{"formula": "aqueous cleavage of the Si-O bond of SiH2(SiH3)-OH (a cluster model of silicon) by F⁻", "case": "with 3 extra explicit water molecules and 1 M etchant, via an associative route", "xc": "LC-ωPBE-D3(BJ)/SMD//B3LYP-D4", "remark": "this method missed its lab check; the change with temperature is unreliable; rough, as its top isn't a saddle", "per-bond log10 TST rate (rate in s⁻¹) for 1 M etchant at T = 80 °C": -2.4}
{"formula": "zinc blende AsGa", "case": "gallium-site nickel, lowest-energy configuration for each charge state", "xc": "DD-r²SCAN", "charge-state -1 relaxation volume, Fermi level pinned to the valence band edge [Å^3]": -4.7, "relaxation volume for q = -1, E_F at the CBM [Å^3]": -22.8, "∂E^f/∂ε_biax, (001) plane, tensile ε > 0, q = -1, E_F = VBM [meV/%]": 25, "minimum ∂E_form/∂ε over orientations, uniaxial tension along [110] with lateral relaxation, charge state -1, Fermi level at E_v [meV/%]": -3, "max. dE_f/dε over orientations (uniaxial stress ∥ [110], tensile ε > 0, q = -1, E_F = E_VBM) [meV/%]": 27}
{"formula": "reaction Co(tmeda)Cl2* → Co(tmeda)Cl* + Cl* on Si-terminated CoSi2(111)", "case": "tmeda: tetramethylethylenediamine", "xc": "rev-vdW-DF2", "length of the breaking Co-Cl bond in the transition state [Å]": 3.03, "abs(ν_imag) at the TS, rigid slab [cm^-1]": 52, "net charge on the adsorbate at the saddle point (Bader partitioning) [e]": -0.85, "ZPE difference between transition state and initial state [eV]": -0.01}
{"formula": "amorphous ternary oxide containing indium and zinc in a mole ratio of 1 to 2", "case": "O atom (bonded to 2 In and 2 Zn; to 2 In and 3 Zn without the defect; 3.30 Å from the defect) at an O vacancy (charge 0; the missing O was bonded to 1 In and 3 Zn; nearest metals Zn at 1.7 Å, In at 2.4 Å, Zn at 2.4 Å, Zn at 2.7 Å and Zn at 3.0 Å)", "xc": "DFT (r2SCAN)", "remark": "such values missed their lab check; a learned potential made the glass", "C_Q (e²qQ/h) of ¹⁷O [MHz]": 1.80, "electric field gradient asymmetry parameter": 0.63}
{"formula": "the aqueous oxidation of the Si-B bond of SiH2(OH)-BH3⁻ (a cluster model of boron-doped silicon) by H2SO5", "case": "3 further explicit waters, etchant at 1 mol/L, its parts already together, multistep oxidation", "xc": "ωB97M-V/SMD//B3LYP-D4", "remark": "this method missed its lab check; in ωB97M-V/SMD it lies below a neighboring minimum, so is no barrier from that side", "ΔG(TS3, H transfer) vs. separated reactants at 25 °C [kJ/mol]": -4.0}
{"formula": "diamond(111), with one H on each top C atom, after replacing 1.1 H per nm² by F", "case": "0.88 nm² supercell", "xc": "HSE06//r²SCAN+rVV10", "remark": "r2SCAN+rVV10 missed its lab check on level shifts", "shift of the vacuum level from the unmodified surface, relative to the potential deep in the slab [eV]": 0.35}
{"formula": "amorphous In-Ga oxide (In:Ga = 1:2)", "case": "Ga atom (with a share of the trapped electrons; neighbours O at 1.85, 1.86 and 2.00 Å; nearest metal In at 2.79 Å; 1.47 Å from the defect) at an O vacancy (charge 0; the missing O was bonded to 2 In and 1 Ga; nearest metals Ga at 1.5 Å, In at 1.8 Å, In at 2.3 Å, Ga at 3.4 Å and Ga at 3.4 Å)", "xc": "HSE06 ΔSCF on r²SCAN geometries", "remark": "not checked against measurements; a learned potential made the glass", "Ga 2p core-level binding energy shift relative to the Ga average in the defect-free film [eV]": -0.44}
{"formula": "wurtzite AlN", "sg": "P63mc, #186", "case": "aluminum-site magnesium complexed with aluminum-site magnesium, charge -1, spin 1/2, about Cs symmetry, nucleus: Al with 4 N at 1.86 to 1.89 Å, 1.86 Å from the atom with the most spin, mean of 2 alike", "xc": "hybrid DFT (HSE06)", "remark": "the isotropic part lacks core polarization", "smallest-magnitude principal component of A(²⁷Al) [MHz]": -24.8, "²⁷Al principal hyperfine constant A_ii (middle in magnitude) [MHz]": -26.6, "principal ²⁷Al hyperfine coupling of largest magnitude [MHz]": -27.2}
{"formula": "CZr", "sg": "Fm-3m, #225", "case": "cobalt diffusion via vacancies, substituting for Zr, as a complex with a vacant Zr site", "xc": "RPBE on r²SCAN geometries", "remark": "not checked against measurements; a lower path may be missing; activation energies built on it missed their lab check", "E_m (3D) [eV]": 4.38, "energy of the highest solute–vacancy exchange transition state above the lowest-energy solute–vacancy pair [eV]": 4.38}
{"formula": "β-N4Si3", "case": "silicon-site mercury, charge -3, spin 1/2, about Cs symmetry, nucleus: N with 3 Si at 1.74 to 1.79 Å, 2.61 Å from the atom with the most spin", "xc": "hybrid DFT (HSE06)", "remark": "this charge is never the stable one", "smallest-magnitude principal value of the ¹⁴N hyperfine tensor [MHz]": 4.71, "¹⁴N principal hyperfine coupling constant (middle by magnitude) [MHz]": 4.72, "¹⁴N hyperfine A-tensor eigenvalue with the largest absolute value [MHz]": 18.1, "core-polarization contribution to the ¹⁴N isotropic hyperfine coupling constant [MHz]": -4.36}
{"formula": "anatase O2Ti", "case": "titanium-site aluminum complexed with oxygen-site fluorine, charge +1, spin 1/2, about C1 symmetry, nucleus: Al with 5 O at 1.84 to 1.94 Å and 1 F at 1.90 Å, part of the defect, 1.94 Å from the atom with the most spin", "xc": "hybrid DFT (HSE06)", "remark": "a lower, rearranged state exists; the isotropic part lacks core polarization", "²⁷Al isotropic hyperfine coupling constant [MHz]": -16.5, "b(²⁷Al) = (A_∥ − A_iso)/2 [MHz]": 1.14}
{"formula": "clean α-Al2O3(0001) surface", "case": "band of the symmetric N-C stretch of CH3 bonded to N (the lower in wavenumber of 2 such; one mode per cell) at the reacting site after the step SiMe2(NMe2)2 → SiMe2(NMe2)* + NMe2*, 1.4 nm² surface cell", "xc": "r²SCAN+rVV10", "remark": "such values missed their lab check in r2SCAN+rVV10; other bonds also changed, which the equation doesn't show; the product may have lower forms", "harmonic wavenumber [cm^-1]": 912, "harmonic frequency of the deuterated isotopologue (D replacing H) [cm^-1]": 806}
{"formula": "orthorhombic Sb2Se3", "sg": "Pnma, #62", "case": "selenium-site arsenic, Wyckoff 4c, CN = 5 (Sb), d_avg = 3.00 Å, growth conditions minimizing the formation energy, with μ_As − μ_As(element) = 0 eV and μ_Se − μ_Se(element) = -0.44 eV", "xc": "r²SCAN+rVV10 with HSE06 band edges", "remark": "not checked against measurements", "formation energy at the VBM for charge state +4 [eV]": -0.69, "formation energy at the VBM for charge state +3 [eV]": -0.15, "formation energy at the VBM for charge state +2 [eV]": 0.78, "formation energy at the VBM for charge state +1 [eV]": 0.64, "formation energy at the VBM for charge state -1 [eV]": 1.29, "defect formation energy with E_F halfway between the VBM and CBM [eV]": 0.58}
{"formula": "hexagonal BN", "case": "boron-site beryllium complexed with a nitrogen vacancy defect, at the measured lattice, charge +1, spin 1/2, about Cs symmetry, nucleus: B with 3 N at 1.43 to 1.48 Å, 2.39 Å from the atom with the most spin, mean of 2 alike", "xc": "r²SCAN on HSE06 geometries", "remark": "this charge is never the stable one; in a test radical the isotropic part was over 25% off the all-electron value", "isotropic component of the boron-11 hyperfine interaction [MHz]": 12.3, "A_dip(¹¹B) (A∥ = A_iso + 2A_dip) [MHz]": 1.77}
{"formula": "Zn2SnO4 (P4122), with 12.5% of Sn replaced by Ti (1.5 × 10^21 cm^-3)", "case": "non-SOC calculation, ordered array of neutral impurities, host at its undoped r2SCAN lattice constants", "xc": "HSE06 on r²SCAN geometries", "remark": "not checked against measurements", "dopant-induced energy shift of the lowest-lying state split from the valence-band edge [eV]": -0.078, "share of the valence-band-edge spectral weight in the lowest split level [%]": 8, "E_v(doped) − E_v(undoped) for the second-lowest sublevel of the split edge [eV]": -0.001, "Bloch spectral weight of the second level of the split VBM in order of increasing energy [%]": 72, "third-lowest valence band edge sublevel shift on doping [eV]": 0.078, "third-lowest split VB-edge level spectral weight [%]": 17}
{"formula": "the reaction Al(CH2CHCH2)(N(CH3)2)2* → Al(N(CH3)2)2* + CH2CHCH2* on Al-terminated Ni2Al3(10-11)", "xc": "harmonic transition-state theory on optB88-vdW//rev-vdW-DF2", "remark": "the same calculation in rev-vdW-DF2 missed its lab check on barriers; the barrier may be too low, as DFT didn't follow the whole path; the barrier may be far too high, as the path may not begin at the reactant's lowest pose", "log10 of the forward rate constant in s⁻¹ at 200 °C": 6.9, "log10 of the forward rate constant in s⁻¹ at 300 °C": 8.2, "log10 of the forward rate constant in s⁻¹ at 400 °C": 9.0, "base-10 logarithm of the per-site reverse rate constant in s⁻¹ at 300 °C and unit coverages": 4.3, "log10 of the reactive sticking coefficient at 300 °C": 0.0}